* amorphous SiO2 with 4.1 OH per nm², trimethylindium adsorbed on a full inhibitor layer of (dimethylamino)trimethylsilane (bound by SiMe3(NMe2) + H* → SiC3H9* + C2H7N; 2.8 per nm²), 1.45 nm² cell: optB88-vdW//r²SCAN+rVV10 (remark: not checked against measurements; one patch of a glass that a learned potential made; the slab has a lower form) adsorption energy of the intact molecule, negative when bound -0.74 eV